DFT results

| crystal | symmetry | case | method | remark | surface energy γ [J/m^2] |
|---|---|---|---|---|---|
| Ti6WAl5 | Cmmm | (010) surface, 18.5 Å film | vdW-DF2 | doubtful: it includes the strain energy of another functional's geometry | 1.5 |
| RuCo2Cu | I-4m2 | (100) surface, 7.0 Å film | rev-vdW-DF2 | doubtful: it includes the strain energy of another functional's geometry | 2.5 |